First-principles data

r²SCAN+rVV10 gives the etch step (*Ge)3GeF + NH3(g) → (*Ge)3Ge(NH2) + HF(g) (NH3 replacing F) on Ge(111) covered by 1 ML F (one per top Ge atom) (1.25 nm² slab cell) (remark: the saddle may be that of another motion) a zero-point correction to the activation barrier (from an intermediate) of -0.09 eV and a zero-point correction to the transition-state energy (relative to the separated reactants) of 0.05 eV.
r²SCAN+rVV10 gives the etch step (*N)2(*NH)Si(NH2) + HF(g) + H2O(g) → (*N)2(*NH)SiF + H2O(g) + NH3(g) (HF replacing NH2, with H2O as the proton's relay) on β-Si3N4(0001) with a NH2 coverage of 6.0 nm⁻² and a NH coverage of 6.0 nm⁻² (1.50 nm² slab cell) a zero-point correction to the activation barrier (from the adsorbed state) of 0.07 eV, a zero-point correction to the transition-state energy (relative to the separated reactants) of 0.23 eV, a zero-point correction to the co-adsorption energy of both molecules before reaction of 0.16 eV and a zero-point correction to the reaction energy (from the separated reactants to the separated products) of 0.03 eV.
r²SCAN+rVV10 predicts that the reaction O-Si(OEt)3* + O3 → O-Si(OEt)2(OCHMe-OOOH)* (oxidant's insertion; following O-H* + Si(OEt)4 → O-Si(OEt)3* + EtOH; the grafted Si is bonded to one O of the surface) on α-cristobalite SiO2(101) with 4.9 single silanols per nm² (1.63 nm² cell) has a zero-point correction to the activation barrier (from the adsorbed state) of -0.16 eV, a zero-point correction to the transition-state energy (relative to the separated reactants) of -0.14 eV, a zero-point correction to the adsorption energy before reaction of 0.02 eV and a zero-point correction to the reaction energy (from the separated reactants to the product) of 0.13 eV.
r²SCAN+rVV10 gives the etch step (*Si)SiF3 + Cl(g) → *Si• + SiClF3(g) (Cl• breaking the last Si-Si back bond; once the site has reacted with 2 F2) on Si(111) covered by 1 ML F (one per top Si atom) (1.15 nm² slab cell) (remark: an adsorbed atom starts beneath the surface) a zero-point correction to the activation barrier (from the adsorbed state) of -0.01 eV.